Simulation summary

hexagonal La2O2S [P-3m1, No. 164] / LAK / calculated minimum direct band gap 3.747 eV
AlB2P2As [I-4m2, No. 119] / PBE+D3(BJ) / calculated minimum direct band gap 0.711 eV